## a Ge dangling bond (backed by three Ge) near the interface of SiO2 on Ge(001), 0.7 Å into the Ge from interface 1
HISS results
remark: one site in one model; shallow levels aren't counted
stable charge state at the Ge VBM: 0.00 e
q(EF = EC), Ge: -1 e

## H_i in the interfacial region of GeO2 on Ge(001), d = 6.3 Å into Ge from interface 1, 2-fold Ge coordination for q = +1, 1-fold for q = -1
HISS results
remark: one site in one model; shallow levels aren't counted; its depth differs with its charge
stable charge state at the Ge VBM: 1 e
q(EF = EC), Ge: -1 e

## Ge dangling bond (backed by two Ge and one O) with P in place of the Ge near the interface of Al2O3 on Ge(001), depth 0.8 Å in the Ge, upper (001) face against Al2O3, interface 1
TASK results
remark: one site in one model; shallow levels aren't counted
stable charge state at the Ge VBM: 0.00 e
q(EF = EC), Ge: -2 e